{"compound": "TiNiCu", "space_group": "#107", "method": "DFT (r2SCAN)", "density of states within about 0.2 eV of the Fermi level [states/eV per atom]": 0.425, "mean Fermi velocity [10⁵ m/s]": 3.835}
{"compound": "TiTaZn4", "space_group": "#123", "system": "cell parameters taken from TiVZn4", "method": "WC", "density of states within about 0.2 eV of the Fermi level [states/eV per atom]": 0.469}
{"compound": "PbGe5", "space_group": "Imm2", "method": "DFT (LDA)", "density of states within about 0.2 eV of the Fermi level [states/eV per atom]": 0.046, "shear modulus (Hill average) [GPa]": 42.40, "Young's modulus (Hill average) [GPa]": 103.5, "Poisson's ratio (Hill average)": 0.221, "longitudinal speed of sound in a polycrystal [km/s]": 4.251, "transverse speed of sound in a polycrystal [km/s]": 2.545}
{"compound": "Ti3Zn2Si", "space_group": "#123", "system": "cell parameters taken from Ti3Zn2Ga", "method": "DFT (r2SCAN)", "density of states within about 0.2 eV of the Fermi level [states/eV per atom]": 0.911, "Drude plasma energy (mean over directions) [eV]": 4.245, "Drude plasma energy (in the basal plane) [eV]": 4.812, "Drude plasma energy (along c) [eV]": 2.780, "resistivity times mean free path, ρλ (mean over directions) [10⁻¹⁶ Ω m²]": 10.07, "resistivity times mean free path, ρλ (in the basal plane) [10⁻¹⁶ Ω m²]": 7.614}
{"compound": "WRuPtNi", "space_group": "#119", "method": "DFT (r2SCAN)", "density of states within about 0.2 eV of the Fermi level [states/eV per atom]": 0.850, "mean Fermi velocity [10⁵ m/s]": 3.303, "Drude plasma energy (mean over directions) [eV]": 4.647, "Drude plasma energy (in the basal plane) [eV]": 4.454, "Drude plasma energy (along c) [eV]": 5.012, "resistivity times mean free path, ρλ (mean over directions) [10⁻¹⁶ Ω m²]": 10.50}
{"compound": "A15 Mo3Sn", "method": "DFT (LDA)", "density of states within about 0.2 eV of the Fermi level [states/eV per atom]": 0.590}
{"compound": "LaAg2Al2", "space_group": "I4/mmm", "system": "+2% uniaxial strain along [110]", "method": "DFT (LDA)", "density of states within about 0.2 eV of the Fermi level [states/eV per atom]": 0.605, "energy relative to the unstrained cell [meV/atom]": 1.625, "uniaxial stress, positive in tension [GPa]": 1.298}
{"compound": "MoAl3Cu2", "space_group": "#123", "method": "DFT-PBEsol", "remark": "doubtful", "density of states within about 0.2 eV of the Fermi level [states/eV per atom]": 0.569}
{"compound": "BaPt3", "space_group": "#166", "method": "HSE12", "remark": "doubtful", "density of states within about 0.2 eV of the Fermi level [states/eV per atom]": 0.270, "mean Fermi velocity [10⁵ m/s]": 8.823}
{"compound": "HfAlSi", "space_group": "P-62m", "method": "r2SCAN+SOC", "density of states within about 0.2 eV of the Fermi level [states/eV per atom]": 0.547}
{"compound": "Hf4PtCu", "space_group": "#123", "method": "hybrid DFT (HSE06)", "density of states within about 0.2 eV of the Fermi level [states/eV per atom]": 0.490, "shear modulus (Hill average) [GPa]": 58.29, "Young's modulus (Hill average) [GPa]": 152.8, "elastic constant C11 [GPa]": 228.4, "elastic constant C12 [GPa]": 83.22, "elastic constant C13 [GPa]": 105.3}
{"compound": "Y2CuGa", "space_group": "#225", "method": "SCAN", "density of states within about 0.2 eV of the Fermi level [states/eV per atom]": 0.604, "mean Fermi velocity [10⁵ m/s]": 3.449}
{"compound": "MnGaSi", "space_group": "#139", "system": "(001) biaxial strain, ε = +2%", "method": "SG4", "density of states within about 0.2 eV of the Fermi level [states/eV per atom]": 0.602, "energy relative to the unstrained cell [meV/atom]": 9.125, "mean in-plane stress, positive in tension [GPa]": 5.631}
{"compound": "TiMo3CN3", "space_group": "#221", "system": "cell parameters taken from TiNb3CN3", "method": "DFT (LDA)", "density of states within about 0.2 eV of the Fermi level [states/eV per atom]": 0.626}
{"compound": "BaCo2C2", "space_group": "#139", "method": "DFT-PBEsol", "density of states within about 0.2 eV of the Fermi level [states/eV per atom]": 0.308, "shear modulus (Hill average) [GPa]": 87.26, "Young's modulus (Hill average) [GPa]": 217.5, "elastic constant C11 [GPa]": 304.3, "elastic constant C12 [GPa]": 124.7, "elastic constant C13 [GPa]": 60.86}
{"compound": "Nb5Mo3", "space_group": "#123", "method": "DFT-PBEsol", "density of states within about 0.2 eV of the Fermi level [states/eV per atom]": 0.778, "shear modulus (Hill average) [GPa]": 75.34, "Young's modulus (Hill average) [GPa]": 202.7, "elastic constant C11 [GPa]": 383.6, "elastic constant C12 [GPa]": 133.5, "elastic constant C13 [GPa]": 140.6}
{"compound": "Mn3Pt2", "space_group": "#123", "system": "cell parameters taken from Mn3Ni2", "method": "OFR2", "density of states within about 0.2 eV of the Fermi level [states/eV per atom]": 0.819, "spin polarisation near the Fermi level [%]": 25.44, "largest spin moment on one atom [μB]": 3.533}
{"compound": "In3Al2N4As", "space_group": "#160", "method": "WC", "remark": "doubtful", "density of states within about 0.2 eV of the Fermi level [states/eV per atom]": 0.052}
{"compound": "Ag7P", "space_group": "#225", "method": "MN15-L", "remark": "doubtful", "density of states within about 0.2 eV of the Fermi level [states/eV per atom]": 0.271}
{"compound": "TaIrRhIn", "space_group": "#119", "method": "hybrid DFT (HSE06)", "density of states within about 0.2 eV of the Fermi level [states/eV per atom]": 0.083}
{"compound": "MnAu5", "space_group": "#65", "system": "cell parameters taken from MnPd5", "method": "DFT (LDA)", "density of states within about 0.2 eV of the Fermi level [states/eV per atom]": 0.458, "spin polarisation near the Fermi level [%]": -35.06, "largest spin moment on one atom [μB]": 3.651}
{"compound": "TiAuNiAl", "space_group": "F-43m", "method": "DFT (r2SCAN)", "density of states within about 0.2 eV of the Fermi level [states/eV per atom]": 0.610, "mean Fermi velocity [10⁵ m/s]": 4.008, "Drude plasma energy (mean over directions) [eV]": 4.499, "resistivity times mean free path, ρλ (mean over directions) [10⁻¹⁶ Ω m²]": 11.19}
{"compound": "LaCuO", "space_group": "#129", "method": "DFT (r2SCAN)", "density of states within about 0.2 eV of the Fermi level [states/eV per atom]": 0.228}
{"compound": "anti-CdI2-type Ti2O", "system": "uniaxial strain ε = -1% along [1-100]", "method": "DFT (r2SCAN)", "density of states within about 0.2 eV of the Fermi level [states/eV per atom]": 0.327, "mean Fermi velocity [10⁵ m/s]": 4.206, "energy relative to the unstrained cell [meV/atom]": 1.154, "uniaxial stress, positive in tension [GPa]": -2.977}